Computed values

Q: What does Boltzmann equation in PET-MAD, on a structure that the potential relaxed and DFT didn't give for B₈MgO₆ (C2/m, no. 12) (temperature: 300)?
A: The share of the lattice thermal conductivity that is tunnelling between modes at 300 K by the Boltzmann equation in a learned potential is 1 %, the share of the heat-carrying phonons' scattering that is by four-phonon collisions at 300 K by the Boltzmann equation in a learned potential is 7 % and the free path beyond which half of the heat is carried at 300 K by the Boltzmann equation in a learned potential is 58.9 nm.

Q: What does Boltzmann equation in PET-MAD, on a structure that the potential relaxed and DFT didn't give for GeLiNO (Pnma, no. 62) (temperature: 300)?
A: The share of the lattice thermal conductivity that is tunnelling between modes at 300 K by the Boltzmann equation in a learned potential is 1 %, the share of the heat-carrying phonons' scattering that is by four-phonon collisions at 300 K by the Boltzmann equation in a learned potential is 6 % and the free path beyond which half of the heat is carried at 300 K by the Boltzmann equation in a learned potential is 60.5 nm.

Task: estimate the Boltzmann equation in PET-MAD, on a structure that the potential relaxed and DFT didn't result for KPt2S3 (R-3m) (temperature: 300).
Answer: share of the lattice thermal conductivity that is tunnelling between modes at 300 K by the Boltzmann equation in a learned potential 4 %, share of the heat-carrying phonons' scattering that is by four-phonon collisions at 300 K by the Boltzmann equation in a learned potential 7 % and free path beyond which half of the heat is carried at 300 K by the Boltzmann equation in a learned potential 35.3 nm

Task: estimate the Boltzmann equation in PET-MAD, on a structure that the potential relaxed and DFT didn't result for CuN₂PTh₂ (P6₃/mmc, no. 194) (temperature: 300).
Answer: share of the lattice thermal conductivity that is tunnelling between modes at 300 K by the Boltzmann equation in a learned potential 2 %, share of the heat-carrying phonons' scattering that is by four-phonon collisions at 300 K by the Boltzmann equation in a learned potential 5 % and free path beyond which half of the heat is carried at 300 K by the Boltzmann equation in a learned potential 26.8 nm

Task: estimate the Boltzmann equation in PET-MAD, on a structure that the potential relaxed and DFT didn't result for CuGe₄Na₃ (Pmmn, no. 59) (temperature: 300).
Answer: share of the lattice thermal conductivity that is tunnelling between modes at 300 K by the Boltzmann equation in a learned potential 12 %, share of the heat-carrying phonons' scattering that is by four-phonon collisions at 300 K by the Boltzmann equation in a learned potential 11 % and free path beyond which half of the heat is carried at 300 K by the Boltzmann equation in a learned potential 11.7 nm

Q: What does Boltzmann equation in PET-OMat, on a structure that the potential relaxed and DFT didn't give for sodium cobalt oxide (P6₃/mmc, no. 194) (temperature: 300)?
A: The share of the lattice thermal conductivity that is tunnelling between modes at 300 K by the Boltzmann equation in a learned potential is 1 %, the share of the heat-carrying phonons' scattering that is by four-phonon collisions at 300 K by the Boltzmann equation in a learned potential is 14 % and the free path beyond which half of the heat is carried at 300 K by the Boltzmann equation in a learned potential is 28.9 nm.

Q: What does Boltzmann equation in PET-MAD, on a structure that the potential relaxed and DFT didn't give for Al₂CaO₆Th (Pmn2₁, no. 31) (temperature: 300)?
A: The share of the lattice thermal conductivity that is tunnelling between modes at 300 K by the Boltzmann equation in a learned potential is 18 %, the share of the heat-carrying phonons' scattering that is by four-phonon collisions at 300 K by the Boltzmann equation in a learned potential is 3 % and the free path beyond which half of the heat is carried at 300 K by the Boltzmann equation in a learned potential is 6.4 nm.

Q: What does Boltzmann equation in PET-MAD, on a structure that the potential relaxed and DFT didn't give for CsRbSe (Pnma, no. 62) (temperature: 300)?
A: The share of the lattice thermal conductivity that is tunnelling between modes at 300 K by the Boltzmann equation in a learned potential is 18 %, the share of the heat-carrying phonons' scattering that is by four-phonon collisions at 300 K by the Boltzmann equation in a learned potential is 15 % and the free path beyond which half of the heat is carried at 300 K by the Boltzmann equation in a learned potential is 8.7 nm.

Q: What does Boltzmann equation in PET-MAD, on a structure that the potential relaxed and DFT didn't give for K2TlAs2 (Pnma) (temperature: 300)?
A: The share of the lattice thermal conductivity that is tunnelling between modes at 300 K by the Boltzmann equation in a learned potential is 32 %, the share of the heat-carrying phonons' scattering that is by four-phonon collisions at 300 K by the Boltzmann equation in a learned potential is 13 % and the free path beyond which half of the heat is carried at 300 K by the Boltzmann equation in a learned potential is 10.3 nm.

Task: estimate the Boltzmann equation in PET-OMat, on a structure that the potential relaxed and DFT didn't result for ErSCl (Pmmn) (temperature: 300).
Answer: share of the lattice thermal conductivity that is tunnelling between modes at 300 K by the Boltzmann equation in a learned potential 2 %, share of the heat-carrying phonons' scattering that is by four-phonon collisions at 300 K by the Boltzmann equation in a learned potential 15 % and free path beyond which half of the heat is carried at 300 K by the Boltzmann equation in a learned potential 63.0 nm

Q: What does Boltzmann equation in PET-MAD, on a structure that the potential relaxed and DFT didn't give for BaK₂P₂ (P6₃/mmc, no. 194) (temperature: 300)?
A: The share of the lattice thermal conductivity that is tunnelling between modes at 300 K by the Boltzmann equation in a learned potential is 3 %, the share of the heat-carrying phonons' scattering that is by four-phonon collisions at 300 K by the Boltzmann equation in a learned potential is 7 % and the free path beyond which half of the heat is carried at 300 K by the Boltzmann equation in a learned potential is 37.7 nm.

Q: What does Boltzmann equation in PET-MAD, on a structure that the potential relaxed and DFT didn't give for RhBO3 (R-3c) (temperature: 300)?
A: The share of the lattice thermal conductivity that is tunnelling between modes at 300 K by the Boltzmann equation in a learned potential is 1 %, the share of the heat-carrying phonons' scattering that is by four-phonon collisions at 300 K by the Boltzmann equation in a learned potential is 3 % and the free path beyond which half of the heat is carried at 300 K by the Boltzmann equation in a learned potential is 127.8 nm.

Q: What does Boltzmann equation in PET-MAD, on a structure that the potential relaxed and DFT didn't give for Co₃LuO₆ (C2/m, no. 12) (temperature: 300)?
A: The share of the lattice thermal conductivity that is tunnelling between modes at 300 K by the Boltzmann equation in a learned potential is 1 %, the share of the heat-carrying phonons' scattering that is by four-phonon collisions at 300 K by the Boltzmann equation in a learned potential is 3 % and the free path beyond which half of the heat is carried at 300 K by the Boltzmann equation in a learned potential is 28.6 nm.

Task: estimate the Boltzmann equation in PET-MAD, on a structure that the potential relaxed and DFT didn't result for La2ThO5 (R-3m) (temperature: 300).
Answer: share of the lattice thermal conductivity that is tunnelling between modes at 300 K by the Boltzmann equation in a learned potential 12 %, share of the heat-carrying phonons' scattering that is by four-phonon collisions at 300 K by the Boltzmann equation in a learned potential 11 % and free path beyond which half of the heat is carried at 300 K by the Boltzmann equation in a learned potential 8.0 nm

Q: What does Boltzmann equation in PET-OMat, on a structure that the potential relaxed and DFT didn't give for Ce₂NOSb (Cccm, no. 66) (temperature: 300)?
A: The share of the lattice thermal conductivity that is tunnelling between modes at 300 K by the Boltzmann equation in a learned potential is 3 %, the share of the heat-carrying phonons' scattering that is by four-phonon collisions at 300 K by the Boltzmann equation in a learned potential is 11 % and the free path beyond which half of the heat is carried at 300 K by the Boltzmann equation in a learned potential is 17.1 nm.

Q: What does Boltzmann equation in PET-MAD, on a structure that the potential relaxed and DFT didn't give for 2H-barium nickel trioxide (temperature: 300)?
A: The share of the lattice thermal conductivity that is tunnelling between modes at 300 K by the Boltzmann equation in a learned potential is 1 %, the share of the heat-carrying phonons' scattering that is by four-phonon collisions at 300 K by the Boltzmann equation in a learned potential is 11 % and the free path beyond which half of the heat is carried at 300 K by the Boltzmann equation in a learned potential is 26.9 nm.